{"formula": "gaseous SnCl2(NEtMe)", "case": "name: dichloro(ethylmethylamido)tin", "xc": "binary-encounter-Bethe (BEB) theory on G0W0 levels//ωB97X-D3(BJ)", "remark": "this method missed its lab check", "peak total electron-impact ionization cross section [Å²]": 22.6}
{"formula": "gaseous SiCl3(NHtBu)", "case": "name: (tert-butylamino)trichlorosilane", "xc": "binary-encounter-Bethe (BEB) theory on Hartree-Fock orbitals with an ωB97M-V threshold", "remark": "this method missed its lab check", "peak total electron-impact ionization cross section [Å²]": 23.5}
{"formula": "gaseous ScH(vinyl)2", "case": "name: hydridodivinylscandium", "xc": "binary-encounter-Bethe (BEB) theory on G0W0 levels//ωB97X-D3(BJ)", "remark": "not checked against measurements", "peak total electron-impact ionization cross section [Å²]": 15.2, "electron energy at the peak of the ionization cross section [eV]": 69}
{"formula": "gaseous Pt(OH)(Me-amd)", "case": "name: (N,N'-dimethylacetamidinato)(hydroxo)platinum", "xc": "binary-encounter-Bethe (BEB) theory on Hartree-Fock orbitals with an ωB97M-V threshold", "remark": "not checked against measurements", "peak total electron-impact ionization cross section [Å²]": 21.5, "electron energy at the peak of the ionization cross section [eV]": 80}